Computed values

Mo3RuPt2Si3 (space group P3m1) by DFT (PBEsol) (remark: doubtful: it includes the strain energy of another functional's geometry) -> formation energy -0.13 eV/atom
ordered Ba0.5Sr0.5ZrO3 (space group Pmm2) by DFT (PBEsol) -> formation energy -3.36 eV/atom
W2MoVS8 (space group Pmm2) by rSCAN (remark: doubtful: it includes the strain energy of another functional's geometry) -> formation energy -0.94 eV/atom
CsCl-type AgLi by RPBE -> formation energy -0.23 eV/atom
TiSn2 (space group I4/mcm) by PET-OMat-S (machine-learned potential) -> formation energy -0.23 eV/atom
ordered Na0.5Li0.5Ga4 (space group C2/m) by r2SCAN meta-GGA -> formation energy -0.17 eV/atom
VWO5 (space group Pnma) by PBE+U -> formation energy -2.26 eV/atom
InPS2 (space group P-6m2) by DFT (PBE) (remark: doubtful: it includes the strain energy of another functional's geometry) -> formation energy 0.20 eV/atom
Cd3ZnTe4 (space group P3m1) by PET-OMat-S (machine-learned potential) -> formation energy -0.45 eV/atom
GeSc2Se2Te2 (space group Imm2) by DFT-LDA (remark: doubtful: it includes the strain energy of another functional's geometry) -> formation energy -0.98 eV/atom
calcium manganese selenide (CaMnSe2) (space group I41/amd) by BLYP (remark: doubtful: it includes the strain energy of another functional's geometry) -> formation energy -1.23 eV/atom
CGeSi2 (space group P-4m2) by DFT (PBEsol) -> formation energy 0.28 eV/atom
yttrium scandium aluminum oxide (YScAl2O6) (space group P21/c) by r2SCAN meta-GGA -> formation energy -3.42 eV/atom
ordered In0.6Al0.4As0.4Sb0.6 (space group R3m) by PBE+D3 -> formation energy -0.17 eV/atom
ordered W0.75Mo0.25Ge0.25Si1.75 (space group Pmm2) by optB88-vdW -> formation energy -0.09 eV/atom
SbNbCl8 (space group Cmmm) by DFT (PBE) (remark: doubtful: it includes the strain energy of another functional's geometry) -> formation energy -0.97 eV/atom
titanium aluminum antimonide (TiAlSb2) (space group P-4m2) by BLYP (remark: doubtful: it includes the strain energy of another functional's geometry) -> formation energy -0.13 eV/atom
mercury thallium telluride (HgTl2Te4) (space group I-4) by PET-OMAD-S (machine-learned potential) -> formation energy -0.07 eV/atom
CHfN2Ti2 (space group P3m1) by vdW-DF2 -> formation energy -1.60 eV/atom
lithium zinc tantalum oxide (Li2ZnTaO4) (space group P-6m2) by DFT (PBE) -> formation energy -2.05 eV/atom
barium titanium vanadium oxide (BaTi2V2O9) (space group Pmmn) by PBE+U -> formation energy -3.05 eV/atom
calcium cadmium tin fluoride (Ca2CdSnF8) (space group P4mm) by PBE+D3(BJ) -> formation energy -2.93 eV/atom
ordered InSe0.5S0.5 (space group R3m) by SevenNet-l3i5+D3(BJ) (machine-learned potential) -> formation energy -0.54 eV/atom
lithium chromium iron oxide (LiCr3Fe2O8) (space group R3m) by PBE+U -> formation energy -2.15 eV/atom